Simulation summary

We ran HSE06 on orthorhombic Hf$_2$Ni$_3$Si$_4$ [Cmce] (geometry optimized at the r²SCAN level, axis convention a < c < b) and found that its product ρλ of resistivity and mean free path (constant mean free path, along a) is 14.4 ×10⁻¹⁶ Ω m², its product ρλ of resistivity and mean free path (constant mean free path, along b) is 39.1 ×10⁻¹⁶ Ω m², its product ρλ of resistivity and mean free path (constant mean free path, along c) is 18.0 ×10⁻¹⁶ Ω m² and its product ρλ of resistivity and mean free path (constant mean free path, from the conductivity's mean over directions) is 19.9 ×10⁻¹⁶ Ω m².

We ran RPBE on rescaled rev-vdW-DF2 geometries on W substituting for one Ru atom at a depth of 4.3 Å in Al-terminated RuAl(100) (remark: the same calculation in rev-vdW-DF2 missed its lab check on pure metals) and found that its substitution energy (W taken from solid W, Ru returned to solid Ru) is 1.26 eV.